Computed values

formula	symmetry	system	method	result	lab value
BiGaO3	R3c, rhombohedral	-	HSE06	calculated minimum direct energy gap 4.43 eV	-
Sc3Be3Si2B	P-62m, hexagonal	-	PBE	shear modulus 56 GPa; E 144 GPa	-
ZnBe2O3	Cmc21, orthorhombic	-	r2SCANh	calculated minimum direct energy gap 5.57 eV; volumetric mass density 4.47 g/cm3	-
Cs2HgCdF6	Fm-3m, cubic	-	r2SCAN	average volume per atom 18.6 Å³ per atom	-
K2NaAlF6	Fm-3m	-	G0W0 from r2SCAN, before the exciton	calculated fundamental gap from G0W0 without electron–hole interaction 12.34 eV	-
P3N3Cl3F3	Cmc21, orthorhombic	-	r2SCAN+D4	magnetic moment 0.00 Bohr magnetons per atom	-
RbCuZrS3	Cmcm, orthorhombic	-	r2SCAN+rVV10	volumetric mass density 4.19 g/cm3; formation energy ΔE_cp relative to the most competing phases -123 meV per atom; cohesive energy E_c 4.87 eV/atom	-
ZrTe5	Cmcm, orthorhombic	-	PBE	ΔE_f -0.51 eV/atom	-
M-YNbO4	-	-	r2SCAN+rVV10	ΔE_f -3.52 eV/atom	-
Pd5AgP	P4/mmm, tetragonal	-	r2SCAN	volumetric mass density 10.42 g/cm3; formation energy ΔE_cp relative to the most competing phases 0 meV per atom; cohesive energy E_c 4.15 eV/atom; electronic DOS g(E_F) 0.38 per eV per atom	-
(NH4)2NaFeF6	Fm-3m	-	r2SCAN	calculated band gap 2.76 eV	-
L1₁-ordered PtCu	-	-	PBE	shear modulus 75 GPa; E 200 GPa	-
Ca2BeIrO6	Pc, monoclinic	-	r2SCAN	maximum local moment m_max 1.03 μB; magnetic polarization J 0.00 T; FM stabilisation energy against the most favourable competing order -38.9 meV per magnetic atom	-
LiBiTc2O6	R-3	-	r2SCAN	volumetric mass density 7.28 g/cm3; formation energy ΔE_cp relative to the most competing phases 71 meV per atom; cohesive energy E_c 4.95 eV/atom	-
CsRbTe	P-62m, hexagonal	-	r2SCAN+rVV10	volumetric mass density 4.01 g/cm3; formation energy ΔE_cp relative to the most competing phases 5 meV per atom; cohesive energy E_c 2.61 eV/atom	-
base-centered orthorhombic (BCO) TiNi	-	-	r2SCAN	shear modulus 45 GPa; E 124 GPa	TiNi (austenite, Pm-3m): Young's modulus = 83 GPa (approximate value); TiNi (phase not stated): shear modulus = 27 GPa (parent (austenite) phase)
cubic double perovskite Sr2AlSbO6	-	-	HSE06	calculated minimum direct energy gap 4.13 eV	-
Ag2Cd(CN)4	C2/m, monoclinic	-	r2SCAN	ΔE_f 0.39 eV/atom	-
SrNi	P63/mmc, hexagonal	double counting: fixed, kelvin: 600	PBEsol+DMFT at 600 K with a fixed double counting	minimum of the magnetic-ion character at the VBM and at the CBM (DMFT, 0 if gapless or if the gap is set by a wide band) 0.0 %	-
Cs2ZrF6	Fm-3m, cubic	-	r2SCAN+rVV10	ΔE_f -3.69 eV/atom	-
BiHfSbO6	P312, trigonal	-	HSE06	average volume per atom 13.8 Å³ per atom	-
RbRuBrF5	P21/m, monoclinic	-	r2SCAN+rVV10	calculated band gap 1.46 eV	-
FeOF	P31m, trigonal	-	r2SCAN+U	maximum local moment m_max 3.89 μB; magnetic polarization J 0.60 T; FM stabilisation energy against the most favourable competing order -232 meV per magnetic atom	FeOF (P42/mnm): ordered moment = 4.8 μB (for Fe, 4.2 K)
Co2Fe3AlO8	R3m, rhombohedral	-	PBE+U	ΔE_f -1.79 eV/atom	-